Computed values

Formula  Symmetry  Theory  Result
WIr2  Cmcm  r²SCAN  interband imaginary permittivity ε″ at 0.5 eV 97; interband imaginary permittivity ε″ at 0.75 eV 69; interband imaginary permittivity ε″ at 1 eV 53; interband imaginary permittivity ε″ at 1.25 eV 48; interband imaginary permittivity ε″ at 1.5 eV 43; interband imaginary permittivity ε″ at 2 eV 32
CuAg2Zn  Imm2  r²SCAN  interband imaginary permittivity ε″ at 3 eV 3.6; interband imaginary permittivity ε″ at 5 eV 4.0
Mg6NiAg2  P-62m  r²SCAN  interband imaginary permittivity ε″ at 3 eV 6.1; interband imaginary permittivity ε″ at 5 eV 1.8
SrCu3As2  C2/m  r²SCAN  interband imaginary permittivity ε″ at 3 eV 12; interband imaginary permittivity ε″ at 5 eV 8.0
Nb3AuGa2  Cmmm  r²SCAN  interband imaginary permittivity ε″ at 3 eV 18; interband imaginary permittivity ε″ at 5 eV 12
BaIn2Sn4  Cmmm  r²SCAN  interband imaginary permittivity ε″ at 0.5 eV 100; interband imaginary permittivity ε″ at 0.75 eV 84; interband imaginary permittivity ε″ at 1 eV 51; interband imaginary permittivity ε″ at 1.25 eV 36; interband imaginary permittivity ε″ at 1.5 eV 31; interband imaginary permittivity ε″ at 2 eV 20
NaCl-type mercury polonide  -  r2SCAN+rVV10  interband imaginary permittivity ε″ at 0.5 eV 10; interband imaginary permittivity ε″ at 0.75 eV 5.6; interband imaginary permittivity ε″ at 1 eV 5.1; interband imaginary permittivity ε″ at 1.25 eV 5.1; interband imaginary permittivity ε″ at 1.5 eV 14; interband imaginary permittivity ε″ at 2 eV 41
Ba2Zn17  R-3m  r²SCAN  interband imaginary permittivity ε″ at 0.5 eV 120; interband imaginary permittivity ε″ at 0.75 eV 77; interband imaginary permittivity ε″ at 1 eV 49; interband imaginary permittivity ε″ at 1.25 eV 46; interband imaginary permittivity ε″ at 1.5 eV 43; interband imaginary permittivity ε″ at 2 eV 34
Mg2Pd3Au2  C2/m  r²SCAN  interband imaginary permittivity ε″ at 0.5 eV 75; interband imaginary permittivity ε″ at 0.75 eV 32; interband imaginary permittivity ε″ at 1 eV 20; interband imaginary permittivity ε″ at 1.25 eV 15; interband imaginary permittivity ε″ at 1.5 eV 13; interband imaginary permittivity ε″ at 2 eV 12
Y2MgRh2  C2/c  r²SCAN  interband imaginary permittivity ε″ at 0.5 eV 54; interband imaginary permittivity ε″ at 0.75 eV 42; interband imaginary permittivity ε″ at 1 eV 31; interband imaginary permittivity ε″ at 1.25 eV 25; interband imaginary permittivity ε″ at 1.5 eV 22; interband imaginary permittivity ε″ at 2 eV 18
AgIn2Ga  P4/mmm  r²SCAN  interband imaginary permittivity ε″ at 0.5 eV 90; interband imaginary permittivity ε″ at 0.75 eV 79; interband imaginary permittivity ε″ at 1 eV 89; interband imaginary permittivity ε″ at 1.25 eV 50; interband imaginary permittivity ε″ at 1.5 eV 40; interband imaginary permittivity ε″ at 2 eV 20
Ba2Pt3Zn5  Ibam  r²SCAN  interband imaginary permittivity ε″ at 0.5 eV 75; interband imaginary permittivity ε″ at 0.75 eV 41; interband imaginary permittivity ε″ at 1 eV 35; interband imaginary permittivity ε″ at 1.25 eV 27; interband imaginary permittivity ε″ at 1.5 eV 23; interband imaginary permittivity ε″ at 2 eV 16
Mg4InGa3  P4/mmm  r²SCAN  interband imaginary permittivity ε″ at 3 eV 14; interband imaginary permittivity ε″ at 5 eV 1.4
Sr4Nb3O10  I4/mmm  r²SCAN  interband imaginary permittivity ε″ at 3 eV 0.52; interband imaginary permittivity ε″ at 5 eV 2.3
TiAgSn  P63/mmc  r²SCAN  interband imaginary permittivity ε″ at 0.5 eV 36; interband imaginary permittivity ε″ at 0.75 eV 38; interband imaginary permittivity ε″ at 1 eV 38; interband imaginary permittivity ε″ at 1.25 eV 31; interband imaginary permittivity ε″ at 1.5 eV 24; interband imaginary permittivity ε″ at 2 eV 17
La3RhSn3Ge2  P-62m  r²SCAN  interband imaginary permittivity ε″ at 0.5 eV 56; interband imaginary permittivity ε″ at 0.75 eV 40; interband imaginary permittivity ε″ at 1 eV 27; interband imaginary permittivity ε″ at 1.25 eV 25; interband imaginary permittivity ε″ at 1.5 eV 29; interband imaginary permittivity ε″ at 2 eV 18
Ba2BiTe4  C2/m  r2SCAN+rVV10  interband imaginary permittivity ε″ at 0.5 eV 20; interband imaginary permittivity ε″ at 0.75 eV 6.8; interband imaginary permittivity ε″ at 1 eV 5.9; interband imaginary permittivity ε″ at 1.25 eV 17; interband imaginary permittivity ε″ at 1.5 eV 12; interband imaginary permittivity ε″ at 2 eV 6.8
TiNi4Rh  F-43m  r²SCAN  interband imaginary permittivity ε″ at 3 eV 21; interband imaginary permittivity ε″ at 5 eV 7.1
Ca2Cu4ZnSi3  P-4m2  r²SCAN  interband imaginary permittivity ε″ at 0.5 eV 74; interband imaginary permittivity ε″ at 0.75 eV 35; interband imaginary permittivity ε″ at 1 eV 24; interband imaginary permittivity ε″ at 1.25 eV 18; interband imaginary permittivity ε″ at 1.5 eV 16; interband imaginary permittivity ε″ at 2 eV 10
Hf3Al3C  Fd-3m  r²SCAN  interband imaginary permittivity ε″ at 3 eV 17; interband imaginary permittivity ε″ at 5 eV 9.9
V5CoIr4  P4/mmm  r²SCAN  interband imaginary permittivity ε″ at 0.5 eV 78; interband imaginary permittivity ε″ at 0.75 eV 50; interband imaginary permittivity ε″ at 1 eV 29; interband imaginary permittivity ε″ at 1.25 eV 28; interband imaginary permittivity ε″ at 1.5 eV 32; interband imaginary permittivity ε″ at 2 eV 33
Ti6ON2  P-31m  r²SCAN  interband imaginary permittivity ε″ at 0.5 eV 17; interband imaginary permittivity ε″ at 0.75 eV 31; interband imaginary permittivity ε″ at 1 eV 30; interband imaginary permittivity ε″ at 1.25 eV 23; interband imaginary permittivity ε″ at 1.5 eV 22; interband imaginary permittivity ε″ at 2 eV 21
PdSbTe  P2_13  r²SCAN  interband imaginary permittivity ε″ at 3 eV 17; interband imaginary permittivity ε″ at 5 eV 5.5
Y3Mg3RhCuAu  P-6  r²SCAN  interband imaginary permittivity ε″ at 0.5 eV 81; interband imaginary permittivity ε″ at 0.75 eV 62; interband imaginary permittivity ε″ at 1 eV 38; interband imaginary permittivity ε″ at 1.25 eV 21; interband imaginary permittivity ε″ at 1.5 eV 24; interband imaginary permittivity ε″ at 2 eV 18